Simulation summary

formula	space group	case	method	remark	result	experimental value
rock-salt CdS	Fm-3m	-	HSE06	-	computed smallest direct gap 2.972 eV	CdS (greenockite, P63mc): band gap = 2.4 eV
NaTlO	#59	-	MACE-MPA-0 (machine-learned potential)	doubtful: it relaxed to a cell whose proportions differ from the given one's by over 8%	volume 22 Å³ per atom	-
cyclohexasulfur (sulfur)	-	biaxially strained by -1.5% in the (11-20) plane	LDA	-	computed band gap 2.1 eV	unstrained S (native sulfur, Fddd): band gap = 2.6 eV (approximate)
Ru2Ir9Co	P4/mmm	+1.2% biaxial strain in the (001) plane	PBEsol	-	strain normal to the (001) plane -0.960 %	-
PbSiP2	#122	constrained to the CdSiP2 lattice	HSE06	-	density of states within about 0.2 eV of the Fermi level 0.183 states/eV per atom	-
LiCaBN2	#119	-	HSE06	-	computed smallest direct gap 3.875 eV; shear modulus (Hill average) 13.97 GPa; Young's modulus (Hill average) 39.11 GPa; elastic constant C11 78.44 GPa; elastic constant C12 62.81 GPa; elastic constant C13 49.89 GPa	-
LiS2	#205	-	r²SCAN+D4	-	density of states within about 0.4 eV of the Fermi level 0.882 states/eV per atom	-
Bi2Y2Te3S3	#6	-	rVV10	-	hole mass (harmonic mean over directions) 0.539 m_e	-
Al3N2As	#36	biaxially strained by +1.5% in the (001) plane	HSE06	-	mean electron mass 0.33 electron masses	-
Hf5Ir	#65	under an applied pressure of 4 GPa	PBEsol	-	volume 19 Å³ per atom	-
HfZrI4Cl2	#5	biaxially strained by -2% in the (001) plane	r²SCAN+D3(BJ)	-	energy relative to the unstrained cell 2.525 meV/atom; mean in-plane stress, positive in tension -0.490 GPa	-
Pb3SeTe2	#164	-	r²SCAN+rVV10	-	shear modulus (Hill average) 27.99 GPa; Young's modulus (Hill average) 70.16 GPa; Poisson's ratio (Hill average) 0.254	-
Fe6NiPtN2	P4/mmm	P4/mmm order with 33% unlike pairs	r²SCAN	-	volume 11 Å³ per atom	-
NbSnTe4	#12	-	r²SCAN+D3(BJ)	-	density 6.664 g/cm³; mean distance to the nearest neighbour 2.829 Å; lattice constant a 14.46 Å; lattice constant b 3.819 Å; lattice constant c 7.413 Å; β of the conventional cell 118.4 °	-
C15 YNi2	-	-	HSE06	-	computed band gap 0.0 eV	-
Zn2SbV3O8	R-3m	-	rev-vdW-DF2	not the ground state	net moment 0.4 μB per atom	-
PAt3	R-3	+1.5% biaxial strain in the (0001) plane	DD-PBE0	-	computed smallest direct gap 1.747 eV	-
InCrFCl2	#123	FM configuration	PBEsol	-	net moment 0.8 μB per atom	-
Ca2Ti2SnO8	#12	under uniaxial strain of +3% in the [001] direction	HSE06	-	computed smallest direct gap 4.785 eV; energy relative to the unstrained cell 7.275 meV/atom; uniaxial stress, positive in tension 6.113 GPa	-
CuAl3As2Te2	#115	-	HSE06	-	computed band gap 1.6 eV	-
Ni4Pt4Cu	#139	biaxially strained by -1.5% in the (110) plane	EAM (force field)	-	energy relative to the unstrained cell 2.831 meV/atom; mean in-plane stress, positive in tension -2.500 GPa	-
Zr8Co2N	C2/m	+2.4% uniaxial strain along [010]	MS1	doubtful: the average over energy may be far from the value at the Fermi level itself, and can even change the other way	density of states within about 0.4 eV of the Fermi level 0.930 states/eV per atom	-
MgNi2B2	#139	-	HSE12s	-	computed band gap 0.0 eV	-
YZr2Ge4	Immm	-	PET-OMAD-S (machine-learned potential)	-	shear modulus (Hill average) 45.23 GPa; Young's modulus (Hill average) 117.3 GPa; Poisson's ratio (Hill average) 0.297; longitudinal speed of sound in a polycrystal 4.779 km/s; transverse speed of sound in a polycrystal 2.569 km/s; elastic Debye temperature 317.5 K	-
YNi4SnAl2	#166	constrained to the YNi4GaAl2 lattice	r²SCAN	-	elastic constant C33 142.7 GPa; elastic constant C44 60.78 GPa; Poisson's ratio (Hill average) 0.338; longitudinal speed of sound in a polycrystal 5.507 km/s; transverse speed of sound in a polycrystal 2.727 km/s; elastic Debye temperature 375.2 K	-
CsRbPdSe2	C2/m	C2/m order with 36% unlike pairs	r²SCAN	-	energy relative to the C2/m order with 71% unlike pairs -4.450 meV/atom	-
LaCu3Al2	#191	-	HSE12s	doubtful	density of states within about 0.2 eV of the Fermi level 0.484 states/eV per atom	-
Sr4Al2Ge2AsP	#6	-	LDA	doubtful: the gap is so narrow that the bands may be crossed or inverted	computed band gap 0.1 eV	-
KAuCdSe2	#13	-	mBEEF	-	computed band gap 2.3 eV	-
IrPt4Ag3	P3m1	+0.5% biaxial strain in the (0001) plane	r²SCAN	-	computed band gap 0.0 eV	-
InGa3Al4As8	C2	at 4.5 GPa	PBEsol	-	hole mass (harmonic mean over directions) 0.183 m_e	-
Pb3SnCd2Te6	#164	ordered P-3m1 structure with 0% unlike-atom pairs	PBEsol	-	volume 31 Å³ per atom	-